First-principles data

mBEEF predicts that a (11-20)-oriented Ni2CoSr surface (space group R-3m, No. 166) (4.0 Å film) has a workfunction of 3.7 eV.
r²SCAN gives a (100)-oriented Al2Zr3 surface (space group P42/mnm, No. 136) (15.2 Å film) a workfunction of 3.6 eV.
HISS gives a (100)-oriented Ni2Ir5Fe2 surface (space group C2/m, No. 12) (10.5 Å film) (remark: not the ground state) a workfunction of 4.7 eV.
MS-B86bl gives a (11-20) surface slab of AlAg5 (about 9 Å thick ({110} on the underlying cubic axes), with Au for the outermost Ag) a workfunction of 4.7 eV.
HSE gives a (100)-oriented Mg5Sb surface (space group Cmmm, No. 65) (4.4 Å film) a workfunction of 3.9 eV.
r²SCAN gives a (101)-oriented AgFeZr4 surface (space group P4/mcc, No. 124) (8.4 Å film) a workfunction of 3.5 eV.
HSE gives Te-site As (site 3 of 5) in a sheet of Ga4In2Te5Se (1 in 15) (remark: doubtful) a workfunction of 5.4 eV.
GGA-PBEsol gives a (11-20)-oriented Rh4TiMg3 surface (space group R-3m, No. 166) (10.9 Å film) a workfunction of 4.3 eV.